DFT results

- As4NI (P3m1): rev-vdW-DF2 E_form 0.27 eV/atom
- WSSe, sheet: PBEsol ionization energy 5.38 eV
- Ga5AlP6 (Pm), -3% biaxial strain in the (001) plane: PBEsol atomic volume 19.2 Å³/atom
- InGa2AlP4 (Pm), +1.5% biaxial strain in the (010) plane: PBEsol computed lowest direct band-gap energy E_dir 0.806 eV
- Co4OsN4 (P-43m): PET-OMat-S (machine-learned potential) E_form 0.32 eV/atom
- SnGe2SiO8 (P2/m), -1% biaxial strain in the (001) plane: PBE+D3(BJ) computed energy gap 1.74 eV
- Sn2Ge3Si3 (Cm), +2.4% uniaxial strain along [100]: PBEsol electronic DOS in a window of about ±0.4 eV centered on the Fermi energy 0.075 states/eV per atom, strain energy per atom 5.284 meV per atom, stress along the uniaxial loading direction (positive for tension) 2.822 GPa
- Ti2Al3C4 (P63/mmc): PET-MAD-S 1.6 (machine-learned potential) (remark: without LO-TO splitting) highest Γ-point phonon frequency 903 cm^-1
- chalcopyrite ZnGeP2 (I-42d), +0.5% uniaxial strain along [001]: optB88-vdW electron effective mass m* 0.08 m₀
- Al4AsPS3 (P-6m2): r2SCAN atomic volume 19.4 Å³/atom
- Ti2RuSeS2 (C2): r2SCAN computed energy gap 0.00 eV
- ordered Si0.125Ge0.875 (P-43m): PBE (remark: without LO-TO splitting) highest Γ-point phonon frequency 363 cm^-1
- BaFe2PbO6 (P4/mmm), -1.6% biaxial strain in the (001) plane: PBE atomic volume 12.0 Å³/atom
- InGaAl2S6 (P-3m1): r2SCAN m_h* (harmonic average over directions) 0.425 m₀
- NaMnAs (P4/nmm), -1.2% biaxial strain in the (110) plane: PBEsol (remark: doubtful: the gap is so narrow that the bands may be inverted) m_h* (harmonic average over directions) 0.377 m₀
- CoZrP2 (P4/nmm), +3% uniaxial strain along [001], other dimensions held: revPBE electronic DOS in a window of about ±0.2 eV centered on the Fermi energy 0.625 states/eV per atom
- NaYF4 (R-3m): GW (G0W0 from PBEsol) computed energy gap 10.58 eV
- LiAlCl2Br2 (Cm): HSE06 computed energy gap 4.52 eV
- rock-salt CoO (Fm-3m): PBE (remark: not the ground state) average nearest-neighbor distance 2.122 angstrom, a-axis length 4.243 angstrom, Co-site bond length averaged over the 6 nearest neighbours 2.122 angstrom; vs observed: a = 4.26 Å (rock-salt)
- SrBiCuS3 (Cmcm): MACE-MPA-0 (machine-learned potential) wavenumber of the lowest-lying optical phonon at the Brillouin zone centre (negative if imaginary) 25.08 cm^-1
- TaMoCo6 (P4/mmm): PET-OMat-S (machine-learned potential) E_form -0.13 eV/atom
- MnCoNi (P3m1), +1.5% biaxial strain in the (0001) plane: MACE-MPA-0 (machine-learned potential) strain energy per atom 4.505 meV per atom, average in-plane normal stress (+ tensile, − compressive) 4.087 GPa
- BaMgF2Br2 (Cm): RPBE (remark: doubtful) m_h* (harmonic average over directions) 1.253 m₀
- WMo3S8 (Pmm2): SCAN (remark: doubtful: it includes the strain energy of another functional's geometry) E_form -0.94 eV/atom